DFT results

chromium disilicide [P6_422, hexagonal] (-2.4% uniaxial strain parallel to [0001]) was studied in rSCAN, where its hole mass (harmonic mean over directions) equals 1.148 m_e, its energy relative to the unstrained cell equals 8.936 meV/atom and its uniaxial stress, positive in tension equals -10.23 GPa. Experimentally, unstrained CrSi2 (C40, P6222) has a hole mass of 5 m_e (density-of-states, approximate). Within GLLB-SC, tin nitride [I-43d, cubic] is found to have a hole mass (harmonic mean over directions) of 0.952 m_e. Within GGA-PBE, Hf2ZrSiO8 [I-4m2] is found to have a hole mass (harmonic mean over directions) of 2.707 m_e. Within GGA-PBEsol, ordered Sr0.5Ca0.5CO3 [Pmc2_1, orthorhombic] (ε_biax = +2.25% in the (001) plane) (remark: doubtful) is found to have a hole mass (harmonic mean over directions) of 3.658 m_e. O6Pb2SnTi [R3m, rhombohedral] was studied in PBEsol+U, where its hole mass (harmonic mean over directions) equals 0.759 m_e. Within r²SCAN, PbSrTi2O6 [P4mm] is found to have a hole mass (harmonic mean over directions) of 1.515 m_e. Within GGA-PBEsol, ordered Hf0.5Zr0.5O2 [P-4m2, tetragonal] (+3% strain along the [110] axis, no transverse cell relaxation) (remark: doubtful) is found to have a hole mass (harmonic mean over directions) of 1.444 m_e. Within TPSS, Cu2AlGaO4 [P-3m1] (remark: doubtful) is found to have a hole mass (harmonic mean over directions) of 3.391 m_e.